HSE06 gives the complex formed by a substitutional arsenic impurity and a native carbon interstitial in diamond (C) (in its lowest form at each charge) a relaxation volume in charge state -1 with the Fermi level at the valence band maximum of 20.9 Å3, a relaxation volume of the defect with charge -1, electron chemical potential at the CBM of 20.0 Å3, a lowest (most negative or least positive) strain derivative of the formation energy among defect orientations, (001) biaxial tension, charge state -1, Fermi level at the valence band maximum of -1321 meV/%, a maximum dE_f/dε over defect orientations for biaxial tensile strain in the (001) plane, q = -1, E$_F$ at the VBM of -592 meV/%, a lowest slope of formation energy vs. tensile strain among defect orientations, uniaxial stress along [110], charge -1, Fermi level at the valence band maximum of -727 meV/% and a max. dE_f/dε over orientations (uniaxial stress ∥ [110], tensile ε > 0, q = -1, E$_F$ = E$_{VBM}$) of -251 meV/%.
ωB97M-V/C-PCM//B3LYP-D4 gives the aqueous oxidation of the Si-Sn bond of SiH3-SnH3 (a cluster model of SiGeSn) by peracetic acid (3 further explicit waters, etchant at 1 mol/L, an alternative to the lowest path found, one-step oxidation) (remark: this method missed its lab check) an effective activation Gibbs energy at 25 °C (maximum rise above the lowest preceding minimum, reactants included) of 117.1 kJ mol⁻¹.
PBEsol on HSE06 geometries gives the complex formed by phosphorus on the silicon site and silicon on the hafnium site in zircon-type HfSiO$_4$ (charge 0, spin 1/2, about C1 symmetry, nucleus: Hf with 8 O at 2.11 to 2.26 Å, 6.21 Å from the atom with the most spin) (remark: the isotropic part lacks core polarization) a ¹⁷⁷Hf isotropic hyperfine parameter a$_{iso}$ of 3.48 MHz and an axial part (A∥ − A$_{iso}$)/2 of the ¹⁷⁷Hf hyperfine tensor of 0.16 MHz.
B3LYP-D4/C-PCM with no outer waters gives the [Hf(HPO$_4$)(H$_2$PO$_4$)(OH)$_3$(H$_2$O)]²⁻ anion in water (distorted octahedral, singlet, ligand bound by 2 phosphoryl O, protonated at phosphoryl O ×3; ligand, in any protonation state: phosphate) a shortest Hf–phosphoryl O bond distance of 2.110 Å, a longest Hf–O(phosphoryl) distance of 2.165 Å, a shortest Hf–O(hydroxo) bond distance of 2.013 Å, a longest Hf–O(hydroxide) bond length of 2.097 Å and a Hf–OH2 bond length of 2.351 Å.
binary-encounter-Bethe (BEB) theory on G0W0 levels//ωB97X-D3(BJ) predicts that gaseous Ni(CO)3(SMe2) (name: tricarbonyl(dimethyl sulfide)nickel) (remark: not checked against measurements) has an electron-impact total ionization cross section (TICS) at 8 eV of 0.0729 Å², an electron-impact total ionization cross section (TICS) at 10 eV of 0.658 Å², an electron-impact total ionization cross section (TICS) at 12 eV of 1.40 Å², an electron-impact total ionization cross section (TICS) at 15 eV of 2.71 Å², an electron-impact total ionization cross section (TICS) at 20 eV of 6.86 Å² and an electron-impact total ionization cross section (TICS) at 30 eV of 13.8 Å².
r2SCAN predicts that an O atom (bonded to 1 In and 2 Ga; 3.84 Å from the defect) at interstitial H (charge +1; as a hydroxyl; nearest metals Ga at 2.3 Å, In at 2.6 Å, In at 2.8 Å, Ga at 3.1 Å and In at 3.2 Å) in amorphous In-Ga-Zn oxide (In:Ga:Zn = 2:1:1) (remark: not checked against measurements; a learned potential made the glass; includes a lasting rearrangement of the glass; without the cell's charged background, about 0.2 eV higher per unit of positive charge; with the core hole its sign may differ) has an initial-state O 1s binding energy relative to the average for oxygen in the defect-free film of 0.34 eV and an O 1s BE shift (initial state only, same atom, defective minus pristine) of 0.16 eV.
DD-PBE0 on HSE06 geometries predicts that iron on the indium site in zinc-blende InP (charge -1, spin 2, about D2d symmetry, nucleus: In with 4 P at 2.54 to 2.57 Å, 4.13 Å from the atom with the most spin, mean of 8 alike) (remark: the isotropic part lacks core polarization) has an A$_{iso}$(¹¹⁵In) of 11.6 MHz and an anisotropic ¹¹⁵In hyperfine interaction constant b (A∥ = a + 2b) of 0.77 MHz.
PBEsol on r2SCAN geometries predicts that an extra Ir atom in amorphous GeO2 (charge +2, Fermi level at mid-gap, mean over cells' lowest sites) (remark: not checked against measurements; a learned potential made the glass) has a solution energy referenced to bulk Ir of 3.64 eV and a solution energy referenced to the isolated Ir atom of -4.73 eV.
r2SCAN predicts that an O atom (bonded to 2 Ga and 1 Zn; to 2 Ga and 2 Zn without the defect; 1.22 Å from the defect) at an O vacancy with one H 2.1 Å away (charge +1; as H on metal; the missing O was bonded to 3 Ga; the metals nearest to the vacant site are Ga at 1.9 Å, Ga at 2.2 Å, Ga at 2.4 Å, Zn at 2.6 Å and Zn at 2.7 Å) in amorphous GaZnO_x (Ga/Zn = 1/2) (remark: such values missed their lab check; a learned potential made the glass) has a ¹⁷O quadrupolar coupling constant C_Q of 4.86 MHz and a quadrupolar asymmetry parameter η$_Q$ of 0.60.
HSE06 predicts that nickel on the aluminum site in rhombohedral perovskite LaAlO$_3$ (in its lowest form at each charge) (remark: rough, as the host's stress is far from linear; the supercell may bias an open shell's anisotropy; not checked against measurements) has a strain derivative of the defect formation energy, dE_f/dε, for biaxial tension in the (001) plane, q = -1, E$_F$ at the VBM of -161 meV/% and a linear coefficient of E$_f$(ε) for uniaxial stress in the [100] direction, ε > 0 in tension, charge state -1, ε$_F$ at the VBM of -35 meV/%.
r2SCAN on HSE06 geometries gives the complex formed by hafnium on the zirconium site and a native oxygen interstitial in monoclinic ZrO$_2$ (charge -1, spin 1/2, about C1 symmetry, nucleus: Zr with 8 O at 2.07 to 2.33 Å, 2.11 Å from the atom with the most spin) (remark: this charge is never the stable one; the isotropic part lacks core polarization; in a test radical the isotropic part was over 25% off the all-electron value) a b(⁹¹Zr) (axial hf coupling, A∥ = a + 2b) of 0.35 MHz.
rev-vdW-DF2//r2SCAN+rVV10 gives the reaction Co(hfac)* + Cl* → CoCl(hfac)(g) at the added Co atom (originally bonded to 4 Cl) on CoCl2(10-14) with one added CoCl2 unit (1.49 nm² cell) (remark: not checked against measurements) a desorption energy of the volatile etch product of 1.42 eV.
rev-vdW-DF2 gives HI on the (0001) surface of ruthenium precovered with 2.9 PF$_3$ species per nm² (1.02 nm² cell) (remark: this method missed its lab check on clean surfaces) an E$_{ads}$ (negative if bound) of -1.02 eV.
HSE06 predicts that phosphorus on the aluminum site in Al8 As7 Sb1 (F$\bar{4}$3m) (an ordered alloy, on the 16e site with 3 As + 1 Sb neighbours at a mean 2.49 Å) has a 0–0 transition energy for electron capture starting from charge state +2 of 0.96 eV, a lattice reorganization energy λ (e⁻ capture, initial q = +2) of 0.23 eV, an avg. phonon energy (e⁻ capture at q = +2) of 31 meV, a HR factor S, lower limit (e⁻ capture, charge state +2) of 7.5, a classical barrier for nonradiative electron capture in the +2 charge state of 0.58 eV and a peak emission energy E$_{em}$ for electron capture at charge +2 (if radiative) of 0.73 eV.
r2SCAN-D4/SMD//B3LYP-D4 predicts that the reaction of the SiCN model cluster Si(CH$_3$)$_3$-NHSiH$_3$ with two molecules of HF in water that breaks the Si–N bond (3 further explicit waters, etchant at 1 mol/L, its parts already together, associative path) (remark: this method missed its lab check; ωB97M-V's Si-N barriers are far below those from measured etch rates) has an effective activation Gibbs energy at 25 °C (maximum rise above the lowest preceding minimum, reactants included) of 37.0 kJ mol⁻¹ and a log10 of the reaction rate per bond in 1/s from the Eyring equation at 25 °C with the preassociated etchant complex at 1 M of 6.3.
HISS gives a Si dangling bond (backed by three C) with added O near the interface of nitrided SiO2 on the polar faces of 4H-SiC (0.7 Å into the 4H-SiC from interface 1, the Si face, (0001), of 4H-SiC against nitrided SiO2) (remark: one site in one model; the site was built around H, so may be tight; a lower structure may be missing; the passivant also bonds to other atoms; not checked against measurements) a binding energy with respect to atomic O (positive = exothermic binding), q = -1 → -1 of 7.98 eV, an energy released on binding a free O atom with the Fermi level in the middle of the 4H-SiC band gap of 6.50 eV and a binding energy relative to an isolated O atom with the Fermi level at the conduction band minimum of 4H-SiC (positive = bound) of 7.98 eV.
PBEsol predicts that polar orthorhombic (Pca21) ZrO2 with Sc on 6.25% of the cation sites, compensating vacancies on 1.56% of the O sites and uncompensated vacancies on 3.12% of the O sites (stress-free, one quasi-random Zr30Sc2O61 cell, uniform polarization reversal with the polar and spacer layers swapping roles) (remark: the same calculation in r2SCAN+rVV10 missed its lab check; real films switch at far lower fields) has a homogeneous-switching coercive field from the path's steepest slope, forward of 7.7 MV/cm and an intrinsic coercive field for backward switching, from the steepest slope of the energy path of 5.1 MV/cm.
HSE06 on r2SCAN+rVV10 geometries gives Mg-substituted ZnS in the rocksalt structure (Mg cation-site fraction 8.33%) (stress-free, one quasi-random Zn44Mg4S48 cell) (remark: this method missed its lab check) a calculated band gap E$_g$ (counting any defect levels) of 1.28 eV.
HSE06 gives a Si atom (bonded to 3 Si at 2.35 to 2.42 Å; 2.1 Å from the defect's centre; 8.8 Å into the Si from the interface) at a Si vacancy (charge -2; 8.6 Å into the Si from the interface) in a stack of Si(110)–SiO$_2$ interface (remark: one small model of the interface) an IAO atomic charge of silicon in the electronic ground state of -0.11 e.
r2SCAN+rVV10 gives tetragonal (P42/nmc) Hf0.25Zr0.75O2 with Ca on 6.25% of the cation sites and compensating vacancies on 3.12% of the O sites (stress-free, one quasi-random Zr23Hf7Ca2O62 cell) (remark: the tetragonal cell is distorted, and is tetragonal only on average) an effective coordination number of calcium of 6.7, a mean bond distance of Ca to its bonded neighbours of 2.358 Å, an effective coordination number of zirconium of 6.7, a mean bond distance of Zr to its bonded neighbours of 2.152 Å, an effective coordination number of hafnium of 6.6 and a mean bond distance of Hf to its bonded neighbours of 2.127 Å.
r2SCAN on HSE06 geometries gives an interstitial chromium atom in diamond-cubic Ge (at the measured lattice, charge +1, spin 5/2, about Td symmetry, nucleus: Ge with 4 Ge at 2.45 Å, 4.71 Å from the atom with the most spin, mean of 12 alike) a ∫(ρ↑ − ρ↓) dV over the atom's Voronoi cell of 0.007 electrons.
r2SCAN+rVV10 predicts that polar orthorhombic (Pca21) Hf$_{0.5}$Zr$_{0.5}$O$_2$ (clamped to the polar phase's (101) plane at -1% biaxial strain, in its own lowest orientation, one quasi-random Hf16Zr16O64 cell) has an effective coordination number of hafnium of 6.8, a mean bond distance of Hf to its bonded neighbours of 2.126 Å, an effective coordination number of zirconium of 6.8, a mean bond distance of Zr to its bonded neighbours of 2.139 Å, an effective coordination number of oxygen of 3.4 and a mean bond distance of O to its bonded neighbours of 2.131 Å.
r2SCAN predicts that an excess sulfur atom in a-Ta$_2$N (mean over cells, at the most stable site) (remark: a most stable site has a host atom moved to another place, and a lower one may have been missed; a learned potential made the glass) has a d$_{NN}$ of S of 2.49 Å and a coordination of S of 6.
DD-PBE0 on HSE06 geometries predicts that the complex formed by gallium on the indium site and nitrogen on the oxygen site in c-In$_2$O$_3$ (charge +3, spin 1, on the In site with 6 O at a mean 2.19 Å, about C1 symmetry, nucleus: O with 1 N at 1.25 Å and 2 In at 2.44 to 2.48 Å, 1.25 Å from the atom with the most spin) (remark: the ground state is unsure) has a ¹⁷O isotropic hyperfine coupling constant of -26.6 MHz, an electron–nuclear dipolar coupling constant T for ¹⁷O (A∥ = A$_{iso}$ + 2T) of 28.1 MHz, a ¹⁷O NQCC of -6.90 MHz and a ∫(ρ↑ − ρ↓) dV over the atom's Voronoi cell of 0.615 electrons.